DFT results

Q: What does HSE06 hybrid DFT give for Cl9 Nb3 Rb2 (C2/m)?
A: The calculated band gap is 1.58 eV.

Task: estimate the HSE06 hybrid DFT result for ScSbSe3 (R3m).
Answer: calculated band gap 1.27 eV

Q: What does r²SCAN+U give for Ca3Ni3(AsO4)4 (P21/c)?
A: The energy of formation is -1.97 eV/atom.

Task: estimate the r2SCAN meta-GGA result for Ne in an interstitial position in Al2 Ca1 O4 (P2$_{1}$/c).
Answer: binding energy of one added Ne atom -0.83 eV, volume that one added Ne atom takes up 23.7 Å³ and change of the cell's net moment with one Ne atom added 0.00 μB

Task: estimate the the study of a defect (r²SCAN+rVV10, against HSE06's band edges) result for B on the C site in C22 F14 (C2/m).
Answer: defect's formation energy in mid-gap, under the growth that favours it 3.11 eV

Q: What does r2SCAN meta-GGA give for In1 Ni2 Tb1 (Pmma)?
A: The density is 9.21 g/cm³, the energy above competing phases is -16 meV/atom and the states at Fermi level is 0.61 per eV per atom.

Task: estimate the r2SCAN meta-GGA result for Ta5 W4 (I4/mmm) (face: (1 1 0)).
Answer: surface energy of the lowest termination of (110) 2.63 J/m² and work function of the lowest termination of (110) 4.93 eV

Task: estimate the r2SCAN meta-GGA result for S2 Sc3 Si1 (P$\bar{3}$m1).
Answer: net moment 0.00 μB/atom

Q: What does HSE06 hybrid DFT give for CaMgSi$_{2}$O$_{6}$ diopside?
A: The calculated band gap is 7.03 eV.

Task: estimate the r2SCAN meta-GGA result for La2 Mn1 O6 Ti1 (P2$_{1}$/c).
Answer: net moment 0.00 μB/atom

Task: estimate the a search for surface states (r²SCAN) result for AgCd2GaS4 (Pmn21) (remark: may differ on a face or cut of like energy).
Answer: calculated reach of empty surface states into the gap 0.00 eV, calculated reach of filled surface states into the gap 0.06 eV and calculated part of the gap that surface states fill 0.06 eV

Q: What does r²SCANh give for sillenite-type Bi$_{12}$GeO$_{20}$?
A: The energy of formation is -1.33 eV/atom.

Q: What does the study of adsorption in HSE06 (starting from r²SCAN's structures) give for the Al3 Cu6 Zn1(1 0 1) surface (P2$_{1}$/m)?
A: The adsorption energy of Cl by HSE06 is -0.632 eV.

Task: estimate the GW (G0W0@r²SCAN) result for C7 Ge1 Mg16 (Fm$\bar{3}$m) (start: r²SCAN).
Answer: calculated band gap 0.74 eV

Task: estimate the the study of adsorption in HSE06 (starting from r²SCAN's structures) result for the C3 Cu2 Se3(1 1 1) surface (P$\bar{1}$).
Answer: adsorption energy of H by HSE06 0.459 eV

Task: estimate the r2SCAN meta-GGA result for the N3 Sc2 Y1(10$\bar{1}$2) surface (P$\bar{3}$m1).
Answer: surface energy 1.19 J/m2

Q: What does HSE06 hybrid DFT give for Cr2 Cs6 O7 (P2$_{1}$/c)?
A: The largest atomic moment is 1.49 μB, the magnetisation is 0.00 T and the lead of parallel spins over the best other order is -34 meV per magnetic atom.

Q: What does r²SCAN, against HSE06's band edges give for In on Si's site in Zn2SiO4 (Pbca)?
A: The defect's acceptor level, above the valence-band top is 1.78 eV and the defect's deepest level, from the nearer band edge is 1.78 eV.

Task: estimate the r2SCAN meta-GGA result for ThAu2In (Fm-3m).
Answer: elongation of the equilibrium shape 1, flatness of the equilibrium shape 1, mean surface energy of the equilibrium shape 1.038 J/m², formation energy of a 5 nm particle -0.514 eV per atom and sphericity of the equilibrium shape 0.97

Q: What does r²SCAN+rVV10 give for Pb3 S4 Sr1 (Cmmm)?
A: The energy of formation is -1.12 eV/atom.

Task: estimate the r²SCAN+U result for the (001) surface of V2O3 (C2/c).
Answer: surface energy 1.60 J/m2

Task: estimate the DFT-LDA result for As4 Sc5 Te1 (Immm).
Answer: energy of formation -1.44 eV/atom

Task: estimate the r²SCAN+U result for BaSr2V2O8 (R-3m).
Answer: shear modulus 40 GPa and Young's modulus 103 GPa

Task: estimate the r²SCANh result for ordered Hg$_{0.25}$Cd$_{0.75}$Te (P$\bar{4}$3m).
Answer: net moment 0.00 μB/atom

Q: What does r²SCAN+U give for As3 Fe1 O9 (Cc)?
A: The density is 3.94 g/cm³ and the energy above competing phases is 23 meV/atom.

Q: What does HSE06 hybrid DFT give for Ca4Al2Si2O11 (C2)?
A: The calculated band gap is 6.57 eV.

Task: estimate the r2SCAN meta-GGA result for the (0001) surface of InGaO2 (R-3m).
Answer: surface energy 0.54 J/m2

Q: What does r2SCAN meta-GGA give for LiAlTiO4 (P4322)?
A: The density is 3.55 g/cm³, the energy above competing phases is 34 meV/atom and the cohesive energy is 6.13 eV/atom.

Task: estimate the r²SCAN+rVV10 result for the O6 Ti1 Zr2(1 1 0) surface (P4$_{2}$/mnm).
Answer: surface energy 1.04 J/m2

Q: What does r2SCAN meta-GGA give for PrCu4Ga8 (I4/mmm)?
A: The energy of formation is -0.23 eV/atom.

Task: estimate the r2SCAN meta-GGA result for N6 Sc1 Ti4 (Cmcm).
Answer: volume 10.1 Å³/atom

Q: What does HSE06 hybrid DFT give for Hf3 O8 Si1 (I$\bar{4}$2m) (remark: without LO-TO splitting)?
A: The top optical phonon is 859 cm-1.